Relaxed structures from a DFT study of these cases:
- H in place of one Si atom in the top plane of the Si-terminated C49-TiSi2(021) surface; axes a < c < b, H sits at the side of the vacancy
- H in place of one Si atom 0.3 Å below the Si-terminated C49-TiSi2(021) surface; axes a < c < b, H sits at the side of the vacancy
- H in place of one Si atom 5.1 Å below the Si-terminated C49-TiSi2(021) surface; axes a < c < b, H sits at the side of the vacancy
- H in place of one Si atom 5.4 Å below the Si-terminated C49-TiSi2(021) surface; axes a < c < b, H sits at the side of the vacancy

They can include metastable forms, forms that only their symmetry keeps from distorting, and reference structures, such as a clean host or a free molecule. Many lattices were held, and may come from another functional. Learned potentials proposed many of the starting structures, and made any amorphous part.

A slab (1 H, 47 Si and 24 Ti atoms), relaxed in rev-vdW-DF2 with the first 24 atoms held:
72
Lattice="9.3262 0 0 -3.2944 8.7249 0 0 0 25.3" pbc="T T F"
Si 5.663 0.383 5.5
Si 7.674 3.291 5.5
Si 0.358 6.2 5.5
Si 3.088 2.163 5.871
Si 5.099 5.072 5.871
Si -2.217 7.98 5.871
Ti 8.273 0.728 6.526
Ti 0.958 3.636 6.526
Ti 2.968 6.545 6.526
Ti 5.544 2.615 6.798
Ti -1.771 5.523 6.798
Ti 0.239 8.431 6.798
Si 1.403 1.179 7.454
Si 3.414 4.087 7.454
Si 5.425 6.996 7.454
Si 6.144 0.051 7.824
Si 8.154 2.959 7.824
Si 0.839 5.868 7.824
Si 4.296 1.328 8.66
Si 6.307 4.237 8.66
Si -1.009 7.145 8.66
Si 9.037 0.2 9.031
Si 1.721 3.109 9.031
Si 3.732 6.017 9.031
Ti 6.916 1.666 9.703
Ti -0.4 4.575 9.703
Ti 1.611 7.483 9.699
Ti 2.173 0.647 10.01
Ti 4.188 3.553 10.002
Ti 6.197 6.46 10.002
Si 0.048 2.116 10.638
Si 2.061 5.024 10.635
Si 4.07 7.93 10.635
Si 4.778 0.999 10.984
Si 6.788 3.904 10.987
Si -0.53 6.811 10.984
Si 2.951 2.268 11.866
Si 4.959 5.168 11.856
Si -2.364 8.072 11.866
Si 7.67 1.141 12.229
Si 0.358 4.055 12.229
Si 2.37 6.958 12.231
Ti -1.761 5.519 12.85
Ti 0.237 8.433 12.819
Ti 5.551 2.606 12.85
Ti 0.807 1.591 13.149
Ti 2.841 4.51 13.145
Ti 4.827 7.382 13.145
Si 5.999 0.143 13.816
Si 8.004 3.063 13.827
Si 0.702 5.971 13.816
Si 3.48 1.876 14.194
Si 5.49 4.801 14.191
Si -1.809 7.715 14.194
Si 8.919 0.248 14.989
Si 1.634 3.201 14.989
Si 3.733 6.016 15.174
Si 0.937 7.949 15.403
Si 6.297 2.076 15.492
Si -1.002 5.009 15.492
Ti 2.094 0.701 15.991
Ti 4.17 3.531 15.977
Ti 6.212 6.485 15.977
Ti -0.499 2.494 16.283
Ti 1.509 5.533 16.277
Ti 3.399 8.267 16.277
Si 4.656 1.058 16.993
Si 6.688 3.974 16.992
Si -0.629 6.904 16.993
H 2.44 6.91 17.25
Si 9.083 0.042 17.303
Si 1.885 3.121 17.303

A slab (1 H, 47 Si and 24 Ti atoms), relaxed in rev-vdW-DF2 with the first 24 atoms held:
72
Lattice="9.3262 0 0 -3.2944 8.7249 0 0 0 25.3" pbc="T T F"
Si 5.663 0.383 5.5
Si 7.674 3.291 5.5
Si 0.358 6.2 5.5
Si 3.088 2.163 5.871
Si 5.099 5.072 5.871
Si -2.217 7.98 5.871
Ti 8.273 0.728 6.526
Ti 0.958 3.636 6.526
Ti 2.968 6.545 6.526
Ti 5.544 2.615 6.798
Ti -1.771 5.523 6.798
Ti 0.239 8.431 6.798
Si 1.403 1.179 7.454
Si 3.414 4.087 7.454
Si 5.425 6.996 7.454
Si 6.144 0.051 7.824
Si 8.154 2.959 7.824
Si 0.839 5.868 7.824
Si 4.296 1.328 8.66
Si 6.307 4.237 8.66
Si -1.009 7.145 8.66
Si 9.037 0.2 9.031
Si 1.721 3.109 9.031
Si 3.732 6.017 9.031
Ti 6.914 1.666 9.702
Ti -0.401 4.577 9.701
Ti 1.612 7.483 9.702
Ti 2.174 0.646 10.009
Ti 4.188 3.556 10.007
Ti 6.195 6.46 10.008
Si 0.045 2.118 10.627
Si 2.063 5.024 10.635
Si 4.071 7.929 10.639
Si 4.776 0.998 10.984
Si 6.784 3.907 10.984
Si -0.53 6.812 10.983
Si 2.952 2.266 11.867
Si 4.956 5.173 11.869
Si -2.362 8.071 11.87
Si 7.666 1.143 12.222
Si 0.356 4.057 12.218
Si 2.373 6.957 12.237
Ti 5.542 2.619 12.842
Ti -1.776 5.524 12.838
Ti 0.247 8.424 12.834
Ti 0.811 1.591 13.125
Ti 2.834 4.506 13.159
Ti 4.824 7.393 13.172
Si 6 0.153 13.807
Si 7.996 3.071 13.794
Si 0.696 5.966 13.801
Si 3.49 1.86 14.193
Si 5.471 4.814 14.218
Si -1.791 7.707 14.199
Si 8.979 0.291 14.987
Si 1.628 3.138 14.979
Si 3.685 6.034 15.223
Si -1.042 5.011 15.442
Si 6.282 2.114 15.452
Si 1.007 7.898 15.485
Ti 2.149 0.657 16.021
Ti 4.134 3.52 15.986
Ti 6.196 6.52 15.98
Ti -0.546 2.538 16.23
Ti 1.417 5.363 16.212
Ti 3.532 8.403 16.211
Si 4.723 1.037 17.017
Si 6.666 3.997 16.989
Si -0.593 6.844 17.017
Si 1.862 3.051 17.304
H 5.027 7.531 17.316
Si 9.238 0.227 17.358

A slab (1 H, 47 Si and 24 Ti atoms), relaxed in rev-vdW-DF2 with the first 24 atoms held:
72
Lattice="9.3262 0 0 -3.2944 8.7249 0 0 0 25.3" pbc="T T F"
Si 5.663 0.383 5.5
Si 7.674 3.291 5.5
Si 0.358 6.2 5.5
Si 3.088 2.163 5.871
Si 5.099 5.072 5.871
Si -2.217 7.98 5.871
Ti 8.273 0.728 6.526
Ti 0.958 3.636 6.526
Ti 2.968 6.545 6.526
Ti 5.544 2.615 6.798
Ti -1.771 5.523 6.798
Ti 0.239 8.431 6.798
Si 1.403 1.179 7.454
Si 3.414 4.087 7.454
Si 5.425 6.996 7.454
Si 6.144 0.051 7.824
Si 8.154 2.959 7.824
Si 0.839 5.868 7.824
Si 4.296 1.328 8.66
Si 6.307 4.237 8.66
Si -1.009 7.145 8.66
Si 9.037 0.2 9.031
Si 1.721 3.109 9.031
Si 3.732 6.017 9.031
Ti 6.913 1.671 9.7
Ti -0.406 4.579 9.7
Ti 1.607 7.484 9.7
Ti 2.175 0.65 10.006
Ti 4.182 3.554 10.006
Ti 6.192 6.464 10.007
Si 0.05 2.124 10.635
Si 2.052 5.021 10.638
Si 4.065 7.936 10.629
Si 4.782 0.995 10.983
Si 6.788 3.903 10.988
Si -0.528 6.812 10.986
Si 2.972 2.244 11.896
Si 4.961 5.163 11.865
Si -2.35 8.077 11.863
Si 7.672 1.146 12.214
Si 0.349 4.048 12.228
Si 2.365 6.962 12.216
Ti 5.549 2.609 12.843
Ti -1.759 5.515 12.849
Ti 0.249 8.429 12.836
Ti 0.813 1.595 13.133
Ti 2.819 4.49 13.134
Ti 4.826 7.413 13.13
Si 5.994 0.174 13.815
Si 7.979 3.046 13.85
Si 0.692 5.997 13.837
Si 5.504 4.798 14.197
Si -1.818 7.704 14.197
Si 3.522 1.869 14.266
Si 8.943 0.259 14.987
Si 1.645 3.161 15.013
Si 3.627 6.086 14.976
Si -1.011 4.965 15.429
Si 1.01 7.933 15.41
Si 6.245 2.08 15.503
Ti 2.094 0.633 16.028
Ti 4.145 3.651 16.005
Ti 6.175 6.477 15.993
Ti 3.516 8.306 16.206
Ti -0.503 2.501 16.28
Ti 1.47 5.427 16.286
Si 6.742 3.985 17.019
Si -0.607 6.957 17.044
Si 9.142 0.065 17.311
Si 1.923 2.993 17.34
Si 3.852 5.947 17.296
H -0.532 8.483 17.651

A slab (1 H, 47 Si and 24 Ti atoms), relaxed in rev-vdW-DF2 with the first 24 atoms held:
72
Lattice="9.3262 0 0 -3.2944 8.7249 0 0 0 25.3" pbc="T T F"
Si 5.663 0.383 5.5
Si 7.674 3.291 5.5
Si 0.358 6.2 5.5
Si 3.088 2.163 5.871
Si 5.099 5.072 5.871
Si -2.217 7.98 5.871
Ti 8.273 0.728 6.526
Ti 0.958 3.636 6.526
Ti 2.968 6.545 6.526
Ti 5.544 2.615 6.798
Ti -1.771 5.523 6.798
Ti 0.239 8.431 6.798
Si 1.403 1.179 7.454
Si 3.414 4.087 7.454
Si 5.425 6.996 7.454
Si 6.144 0.051 7.824
Si 8.154 2.959 7.824
Si 0.839 5.868 7.824
Si 4.296 1.328 8.66
Si 6.307 4.237 8.66
Si -1.009 7.145 8.66
Si 9.037 0.2 9.031
Si 1.721 3.109 9.031
Si 3.732 6.017 9.031
Ti 6.913 1.669 9.7
Ti -0.405 4.578 9.7
Ti 1.607 7.484 9.7
Ti 2.175 0.648 10.005
Ti 4.184 3.553 10.006
Ti 6.193 6.464 10.007
Si 0.049 2.122 10.634
Si 2.053 5.021 10.635
Si 4.065 7.936 10.63
Si 4.779 0.994 10.984
Si 6.789 3.903 10.987
Si -0.527 6.811 10.987
Si 2.964 2.249 11.882
Si 4.966 5.162 11.868
Si -2.349 8.072 11.868
Si 7.67 1.15 12.218
Si 0.353 4.054 12.232
Si 2.359 6.96 12.218
Ti 5.547 2.608 12.843
Ti 0.246 8.431 12.843
Ti -1.756 5.512 12.852
Ti 0.814 1.589 13.13
Ti 2.822 4.493 13.13
Ti 4.822 7.411 13.126
Si 5.981 0.163 13.817
Si 7.978 3.049 13.841
Si 0.692 6.001 13.84
Si 3.494 1.882 14.24
Si 5.519 4.792 14.199
Si -1.809 7.687 14.199
Si 8.943 0.257 14.972
Si 1.617 3.18 14.991
Si 3.646 6.082 14.972
Si 6.239 2.068 15.485
Si -1.025 5.006 15.499
Si 0.994 7.974 15.485
Ti 2.07 0.657 15.987
Ti 4.138 3.647 15.986
Ti 6.156 6.49 15.993
Ti 3.53 8.304 16.216
Ti -0.542 2.491 16.259
Ti 1.499 5.442 16.26
Si 6.683 3.932 17.019
Si -0.59 6.897 17.019
Si 9.148 0.093 17.299
H 3.122 2.132 17.331
Si 1.786 3.061 17.34
Si 3.872 5.949 17.299

A slab (1 H, 47 Si and 24 Ti atoms), relaxed in rev-vdW-DF2 with the first 24 atoms held:
72
Lattice="9.3262 0 0 -3.2944 8.7249 0 0 0 25.3" pbc="T T F"
Si 5.663 0.383 5.5
Si 7.674 3.291 5.5
Si 0.358 6.2 5.5
Si 3.088 2.163 5.871
Si 5.099 5.072 5.871
Si -2.217 7.98 5.871
Ti 8.273 0.728 6.526
Ti 0.958 3.636 6.526
Ti 2.968 6.545 6.526
Ti 5.544 2.615 6.798
Ti -1.771 5.523 6.798
Ti 0.239 8.431 6.798
Si 1.403 1.179 7.454
Si 3.414 4.087 7.454
Si 5.425 6.996 7.454
Si 6.144 0.051 7.824
Si 8.154 2.959 7.824
Si 0.839 5.868 7.824
Si 4.296 1.328 8.66
Si 6.307 4.237 8.66
Si -1.009 7.145 8.66
Si 9.037 0.2 9.031
Si 1.721 3.109 9.031
Si 3.732 6.017 9.031
Ti 6.915 1.665 9.631
Ti -0.406 4.59 9.682
Ti 1.594 7.482 9.686
Ti 2.184 0.646 9.99
Ti 4.183 3.55 9.982
Ti 6.198 6.452 9.988
Si 0.026 2.095 10.631
Si 2.059 5.027 10.616
Si 4.084 7.993 10.668
Si 4.88 0.985 11.012
Si 6.818 3.81 11.005
Si -0.559 6.828 10.975
Si 4.982 5.134 11.844
Si -2.419 8.116 11.836
Si 2.991 2.244 11.854
Si 0.361 4.067 12.197
Si 2.371 6.982 12.196
H 8.309 1.698 12.768
Ti -1.772 5.511 12.819
Ti 0.229 8.428 12.82
Ti 5.498 2.641 12.864
Ti 0.814 1.621 13.123
Ti 2.82 4.508 13.119
Ti 4.826 7.351 13.128
Si 6.052 0.195 13.715
Si 7.996 3.016 13.769
Si 0.684 5.974 13.785
Si 3.487 1.879 14.205
Si 5.481 4.813 14.189
Si -1.833 7.709 14.17
Si 8.913 0.277 14.942
Si 1.631 3.179 14.975
Si 3.622 6.085 14.982
Si 6.295 2.099 15.426
Si -1.037 5.022 15.449
Si 1.011 7.942 15.393
Ti 2.117 0.674 15.98
Ti 4.144 3.586 15.98
Ti 6.139 6.518 15.98
Ti -0.532 2.52 16.257
Ti 1.47 5.431 16.251
Ti 3.484 8.333 16.266
Si 4.681 1.054 16.993
Si 6.69 3.957 16.991
Si -0.59 6.904 16.981
Si 9.143 0.125 17.269
Si 1.839 3.034 17.295
Si 3.841 5.932 17.3

A slab (1 H, 47 Si and 24 Ti atoms), relaxed in rev-vdW-DF2 with the first 24 atoms held:
72
Lattice="9.3262 0 0 -3.2944 8.7249 0 0 0 25.3" pbc="T T F"
Si 5.663 0.383 5.5
Si 7.674 3.291 5.5
Si 0.358 6.2 5.5
Si 3.088 2.163 5.871
Si 5.099 5.072 5.871
Si -2.217 7.98 5.871
Ti 8.273 0.728 6.526
Ti 0.958 3.636 6.526
Ti 2.968 6.545 6.526
Ti 5.544 2.615 6.798
Ti -1.771 5.523 6.798
Ti 0.239 8.431 6.798
Si 1.403 1.179 7.454
Si 3.414 4.087 7.454
Si 5.425 6.996 7.454
Si 6.144 0.051 7.824
Si 8.154 2.959 7.824
Si 0.839 5.868 7.824
Si 4.296 1.328 8.66
Si 6.307 4.237 8.66
Si -1.009 7.145 8.66
Si 9.037 0.2 9.031
Si 1.721 3.109 9.031
Si 3.732 6.017 9.031
Ti 6.916 1.663 9.646
Ti -0.403 4.592 9.685
Ti 1.595 7.482 9.684
Ti 2.186 0.647 9.987
Ti 4.186 3.553 9.981
Ti 6.202 6.448 9.988
Si 2.055 5.028 10.616
Si 0.003 2.081 10.673
Si 4.092 7.973 10.659
Si 4.842 0.992 10.99
Si 6.832 3.821 11.005
Si -0.56 6.839 10.979
Si 2.986 2.259 11.85
Si 4.986 5.122 11.846
Si -2.436 8.134 11.825
Si 0.336 4.045 12.199
Si 2.377 6.996 12.198
Ti -1.778 5.527 12.82
Ti 0.238 8.447 12.825
H 6.891 1.29 12.878
Ti 5.552 2.596 12.868
Ti 0.873 1.623 13.128
Ti 2.81 4.507 13.118
Ti 4.834 7.323 13.125
Si 6.016 0.157 13.782
Si 8.003 3.019 13.754
Si 0.682 5.992 13.783
Si 3.477 1.905 14.201
Si 5.485 4.79 14.198
Si -1.846 7.726 14.161
Si 8.884 0.301 14.89
Si 1.614 3.198 14.982
Si 3.618 6.077 14.986
Si -1.053 4.992 15.393
Si 6.246 2.123 15.512
Si 0.952 7.939 15.451
Ti 2.084 0.694 15.965
Ti 4.113 3.605 16.009
Ti 6.127 6.521 15.962
Ti 3.458 8.348 16.245
Ti -0.551 2.534 16.26
Ti 1.448 5.442 16.261
Si 4.65 1.05 17.038
Si 6.703 4.006 17.015
Si -0.665 6.862 16.974
Si 9.114 0.14 17.226
Si 1.813 3.044 17.299
Si 3.825 5.956 17.304

A slab (1 H, 47 Si and 24 Ti atoms), relaxed in rev-vdW-DF2 with the first 24 atoms held:
72
Lattice="9.3262 0 0 -3.2944 8.7249 0 0 0 25.3" pbc="T T F"
Si 5.663 0.383 5.5
Si 7.674 3.291 5.5
Si 0.358 6.2 5.5
Si 3.088 2.163 5.871
Si 5.099 5.072 5.871
Si -2.217 7.98 5.871
Ti 8.273 0.728 6.526
Ti 0.958 3.636 6.526
Ti 2.968 6.545 6.526
Ti 5.544 2.615 6.798
Ti -1.771 5.523 6.798
Ti 0.239 8.431 6.798
Si 1.403 1.179 7.454
Si 3.414 4.087 7.454
Si 5.425 6.996 7.454
Si 6.144 0.051 7.824
Si 8.154 2.959 7.824
Si 0.839 5.868 7.824
Si 4.296 1.328 8.66
Si 6.307 4.237 8.66
Si -1.009 7.145 8.66
Si 9.037 0.2 9.031
Si 1.721 3.109 9.031
Si 3.732 6.017 9.031
Ti 6.907 1.677 9.686
Ti -0.41 4.607 9.702
Ti 1.597 7.477 9.691
Ti 2.197 0.651 9.963
Ti 4.171 3.539 9.995
Ti 6.186 6.446 10.03
Si 0.069 2.079 10.639
Si 2.044 5.03 10.623
Si 4.093 7.936 10.625
Si 4.794 0.988 10.977
Si 6.79 3.894 10.984
Si -0.702 6.986 10.994
Si 2.935 2.208 11.863
Si 4.927 5.114 11.853
H 6.48 7.022 11.922
Si 7.708 1.118 12.201
Si 0.336 4.075 12.203
Si 2.355 6.959 12.2
Ti 5.547 2.595 12.834
Ti -1.791 5.546 12.815
Ti 0.273 8.447 12.838
Ti 0.808 1.621 13.145
Ti 2.808 4.478 13.119
Ti 4.86 7.369 13.085
Si 6.022 0.146 13.789
Si 8 3.055 13.787
Si 0.679 5.984 13.788
Si -1.924 7.835 13.968
Si 3.493 1.889 14.21
Si 5.496 4.788 14.185
Si 8.928 0.273 14.951
Si 1.624 3.18 14.982
Si 3.633 6.091 14.951
Si -1.036 5.032 15.421
Si 0.968 7.928 15.441
Si 6.271 2.111 15.47
Ti 6.172 6.531 15.929
Ti 2.107 0.662 15.977
Ti 4.128 3.601 15.994
Ti -0.538 2.525 16.242
Ti 1.484 5.43 16.267
Ti 3.491 8.342 16.251
Si 4.679 1.051 17.013
Si 6.702 3.995 16.995
Si -0.622 6.874 16.979
Si 9.146 0.125 17.278
Si 1.829 3.024 17.298
Si 3.867 5.95 17.269

A slab (1 H, 47 Si and 24 Ti atoms), relaxed in rev-vdW-DF2 with the first 24 atoms held:
72
Lattice="9.3262 0 0 -3.2944 8.7249 0 0 0 25.3" pbc="T T F"
Si 5.663 0.383 5.5
Si 7.674 3.291 5.5
Si 0.358 6.2 5.5
Si 3.088 2.163 5.871
Si 5.099 5.072 5.871
Si -2.217 7.98 5.871
Ti 8.273 0.728 6.526
Ti 0.958 3.636 6.526
Ti 2.968 6.545 6.526
Ti 5.544 2.615 6.798
Ti -1.771 5.523 6.798
Ti 0.239 8.431 6.798
Si 1.403 1.179 7.454
Si 3.414 4.087 7.454
Si 5.425 6.996 7.454
Si 6.144 0.051 7.824
Si 8.154 2.959 7.824
Si 0.839 5.868 7.824
Si 4.296 1.328 8.66
Si 6.307 4.237 8.66
Si -1.009 7.145 8.66
Si 9.037 0.2 9.031
Si 1.721 3.109 9.031
Si 3.732 6.017 9.031
Ti 6.902 1.676 9.682
Ti -0.407 4.601 9.705
Ti 1.584 7.481 9.705
Ti 2.192 0.656 9.971
Ti 4.179 3.559 10.012
Ti 6.193 6.442 9.971
Si 0.056 2.085 10.633
Si 2.043 5.035 10.625
Si 4.101 7.936 10.633
Si 4.786 0.997 10.978
Si 6.79 3.895 10.978
Si -0.783 6.989 11.02
Si 2.931 2.216 11.864
Si 4.994 5.2 11.865
Si 7.655 1.156 12.198
Si 0.352 4.058 12.202
Si 2.36 6.962 12.202
H -2.856 8.421 12.581
Ti 5.538 2.619 12.837
Ti -1.767 5.475 12.846
Ti 0.285 8.444 12.846
Ti 0.78 1.566 13.123
Ti 2.835 4.488 13.112
Ti 4.842 7.442 13.123
Si 6.002 0.155 13.799
Si 8.006 3.055 13.799
Si 0.689 5.971 13.79
Si -1.921 7.776 13.952
Si 3.497 1.888 14.206
Si 5.501 4.787 14.207
Si 8.925 0.277 15.016
Si 1.616 3.169 14.966
Si 3.638 6.093 14.966
Si -1.031 5.026 15.438
Si 0.966 7.914 15.438
Si 6.267 2.114 15.483
Ti 2.1 0.65 15.93
Ti 6.166 6.531 15.93
Ti 4.119 3.6 15.992
Ti -0.542 2.528 16.267
Ti 1.486 5.42 16.28
Ti 3.475 8.339 16.268
Si 4.658 1.046 17.012
Si 6.698 3.997 17.012
Si -0.625 6.88 16.985
Si 9.159 0.116 17.318
Si 1.833 3.002 17.285
Si 3.871 5.95 17.285
